Simulation summary

H2O/h-BN (freestanding monolayer) (undissociated, 0.74 molecules/nm²) was studied in rev-vdW-DF2//r²SCAN+rVV10 (remark: not checked against measurements), where its adsorption energy (negative if bound) equals -0.13 eV.
Within rev-vdW-DF2, SiHMe3 adsorbed on TiN(111), with a full layer of NH in the places of the next N (undissociated, 1.08 molecules/nm²) (remark: not checked against measurements; an idealized termination) is found to have an adsorption energy (negative if bound) of -0.39 eV.
Within r²SCAN+rVV10 in VASP, SiH4* on β-Ga2O3(010) fluorinated with 2.9 on-top and 8.7 bridging F per nm² (undissociated, 0.73 molecules/nm²) (remark: not checked against measurements; the surface is metastable, as it has a lower form) is found to have an adsorption energy (negative if bound) of -0.65 eV.
SiMe3(OMe) adsorbed on bare θ-TaN(0001), ending in Ta (undissociated, 1.12 molecules/nm²) was studied in rev-vdW-DF2 (remark: the same calculation in r2SCAN+rVV10 missed its lab check; the surface is metastable, as it has a lower form; at best metastable, as a reacted form is lower in r2SCAN+rVV10), where its adsorption energy (negative if bound) equals -0.85 eV.
Within r²SCAN+rVV10, the B2H6/β-Si3N4(0001) adsorption system with site densities of 6.0 per nm² for OH and 6.0 per nm² for NH (undissociated, 0.67 molecules/nm²) (remark: not checked against measurements; the surface is metastable, as it has a lower form) is found to have an adsorption energy (negative if bound) of -0.30 eV.
Within RPBE, GeH4 on the bare (001) surface of TiSi2 in the C54 structure (undissociated, 0.64 molecules/nm²) (remark: not checked against measurements; partly dissociated, with a bond stretched by over 18%; the thin slab distorts; the surface is metastable, as it has a lower form; at best metastable, as a reacted form is lower in r2SCAN+rVV10) is found to have an adsorption energy (negative if bound) of 0.11 eV.
Within RPBE//rev-vdW-DF2, CH4 adsorbed on the Al/Rh termination of RhAl(110) (remark: the same calculation in rev-vdW-DF2 missed its lab check) is found to have an adsorption energy (negative if bound) of 0.07 eV.
MoCl4 adsorbed on Mo(110) precovered with 8.0 Cl per nm² (1.12 nm² cell) was studied in rev-vdW-DF2 (remark: this method missed its lab check on clean surfaces; the layer rearranges into a higher form than its reference, and a lower one may exist; an adsorbed state may be short-lived), where its adsorption energy (negative if bound) equals -0.78 eV.
AlCl3 adsorbate on a GaN(10-10) slab whose top Ga each carry one F and whose top N each carry one H (undissociated, 1.01 molecules/nm²) was studied in rev-vdW-DF2//r²SCAN+rVV10 (remark: not checked against measurements; counts from the monomer, though the vapour can be largely dimers; at best metastable, as a reacted form is lower in r2SCAN+rVV10), where its adsorption energy (negative if bound) equals -1.39 eV.
Within HSE06-D3//r²SCAN+rVV10, benzene adsorbed on Si0.5Ge0.5(100)-(2×1), with one H on each dimer atom (undissociated, 0.82 molecules/nm²) (remark: not checked against measurements; one random arrangement of the alloy) is found to have an adsorption energy (negative if bound) of -0.39 eV.
Within HSE06-D3//r²SCAN+rVV10, Si(nPr)(OMe)3 adsorbed on amorphous SiO2 with 4.1 F per nm² (undissociated, 0.69 molecules/nm²) (remark: not checked against measurements; one small patch, and a learned potential made the glass; the surface is metastable, as it has a lower form) is found to have an adsorption energy (negative if bound) of -0.90 eV.
C2H4 adsorbed on the Si-terminated (112) surface of tetragonal MoSi2 was studied in RPBE//rev-vdW-DF2 (remark: the same calculation in rev-vdW-DF2 missed its lab check), where its adsorption energy (negative if bound) equals -0.71 eV and its formation energy (against CH4(g) and H2(g)) equals 1.71 eV.